Simulation summary

YCu2ScO4 (R-3m) (temperature: 300) was studied in Boltzmann equation in PET-MAD, on a structure that the potential relaxed and DFT didn't, where its share of the lattice thermal conductivity that is tunnelling between modes at 300 K by the Boltzmann equation in a learned potential equals 2.21 %, its share of the heat-carrying phonons' scattering that is by four-phonon collisions at 300 K by the Boltzmann equation in a learned potential equals 10.7 %, its free path beyond which half of the heat is carried at 300 K by the Boltzmann equation in a learned potential equals 78.4 nm, its lattice thermal conductivity along a at 300 K by the Boltzmann equation in a learned potential equals 11.93 W/(m K), its lattice thermal conductivity along b at 300 K by the Boltzmann equation in a learned potential equals 11.93 W/(m K) and its lattice thermal conductivity along c at 300 K by the Boltzmann equation in a learned potential equals 14.05 W/(m K).

Within Boltzmann equation in PET-MAD, on a structure that the potential relaxed and DFT didn't, BaPb2Sc2S6 (C2/c) (temperature: 300) is found to have a share of the lattice thermal conductivity that is tunnelling between modes at 300 K by the Boltzmann equation in a learned potential of 53.01 %, a share of the heat-carrying phonons' scattering that is by four-phonon collisions at 300 K by the Boltzmann equation in a learned potential of 18.9 %, a free path beyond which half of the heat is carried at 300 K by the Boltzmann equation in a learned potential of 1.4 nm, a lattice thermal conductivity along a at 300 K by the Boltzmann equation in a learned potential of 0.80 W/(m K), a lattice thermal conductivity along b at 300 K by the Boltzmann equation in a learned potential of 0.41 W/(m K) and a lattice thermal conductivity along c at 300 K by the Boltzmann equation in a learned potential of 0.57 W/(m K).

Within Boltzmann equation in PET-MAD, on a structure that the potential relaxed and DFT didn't, ordered Sr0.5Ca0.5S (R-3m) (temperature: 300) is found to have a share of the lattice thermal conductivity that is tunnelling between modes at 300 K by the Boltzmann equation in a learned potential of 1.29 %, a share of the heat-carrying phonons' scattering that is by four-phonon collisions at 300 K by the Boltzmann equation in a learned potential of 9.3 %, a free path beyond which half of the heat is carried at 300 K by the Boltzmann equation in a learned potential of 22.9 nm, a lattice thermal conductivity along a at 300 K by the Boltzmann equation in a learned potential of 8.13 W/(m K), a lattice thermal conductivity along b at 300 K by the Boltzmann equation in a learned potential of 8.13 W/(m K) and a lattice thermal conductivity along c at 300 K by the Boltzmann equation in a learned potential of 7.11 W/(m K).

GaSbO4 (Cmmm) (temperature: 300) was studied in Boltzmann equation in PET-MAD, on a structure that the potential relaxed and DFT didn't, where its share of the lattice thermal conductivity that is tunnelling between modes at 300 K by the Boltzmann equation in a learned potential equals 0.73 %, its share of the heat-carrying phonons' scattering that is by four-phonon collisions at 300 K by the Boltzmann equation in a learned potential equals 4.6 %, its free path beyond which half of the heat is carried at 300 K by the Boltzmann equation in a learned potential equals 53.8 nm, its lattice thermal conductivity along a at 300 K by the Boltzmann equation in a learned potential equals 17.96 W/(m K), its lattice thermal conductivity along b at 300 K by the Boltzmann equation in a learned potential equals 31.05 W/(m K) and its lattice thermal conductivity along c at 300 K by the Boltzmann equation in a learned potential equals 42.31 W/(m K).